The (100) surface of MgAg2GeTe4 (space group I-42m) (15.8 Å film) was studied in HSE, where its average nearest-neighbor distance equals 2.647 angstrom, its vertical distance between the film's topmost and bottommost nuclei equals 16.03 angstrom and its minimum distance between any two atoms equals 2.531 angstrom. Mn substituting for Ta in L12 TaRh3 (space group Pm-3m) (1 in 8) was studied in BEEF-vdW, where its DOS near EF (about ±0.4 eV) equals 0.843 states/eV per atom, its net μ_spin per cell equals 0.006 Bohr magnetons and its largest on-site spin moment equals 0.019 Bohr magnetons. CaIrO3 (space group Cmcm) was studied in HSE, where its DOS near EF (about ±0.4 eV) equals 0.255 states/eV per atom. Within HSE, Ga substituting for Ta in α-Ta2C (space group P-3m1) (8.33% Ga) is found to have a DOS near EF (about ±0.4 eV) of 0.257 states/eV per atom. The (100) surface plane of Cu-Al compound Cu8Al3 (space group C2/m, #12) (11.9 Å slab) was studied in HSE, where its WF equals 4.31 eV. An atomically thin sheet of WSnS4 (tungsten tin sulfide) (space group Pmmn, #59) (2 ML) was studied in r2SCAN+rVV10+SOC, where its cleaving energy equals 0.36 J/m2. An In-for-Mo substitution (site 2 of 2) in VMo2TaS8 (vanadium molybdenum tantalum sulfide) (space group Pmm2, #25) (on 1 of 4 sublattice sites) was studied in PET-OMat-S (machine-learned potential) (remark: doubtful: it includes the strain energy of another functional's geometry), where its substitution energy E_sub equals 3.91 eV. MgCoB (magnesium cobalt boride) (space group P4/nmm, #129) was studied in r2SCAN+rVV10, where its DOS near EF (about ±0.4 eV) equals 0.252 states/eV per atom. Within optB88-vdW, the Cl6Cs2Se(110) surface (space group Fm-3m, #225) (7.3 Å slab) is found to have an ionization potential (IP) of 6.65 eV. Sc8AlIn3Se4 (space group R-3m) was studied in r²SCAN, where its ρ equals 4.901 g/cm3, its average nearest-neighbor distance equals 2.770 angstrom, its a-axis lattice constant equals 7.364 angstrom, its length of lattice vector c equals 22.66 angstrom, its average nearest-neighbor distance around In (CN = 6) equals 3.001 angstrom and its average nearest-neighbor distance around Al (CN = 6) equals 2.969 angstrom. Within OFR2, a neutral missing Ru atom (site 2 of 2) in Ru-Co-Ni-Al compound Ru2CoNiAl4 (space group P4/mmm, #123) (32-atom simulation cell, with respect to the elemental phases) (remark: doubtful: it includes the strain energy of another functional's geometry) is found to have a defect formation enthalpy ΔHf of 1.43 eV. Within LDA, the (101) surface plane of Ni-Cu-Al compound Ni3CuAl2 (space group P4/mmm, #123) (8.2 Å slab) is found to have a WF of 4.13 eV.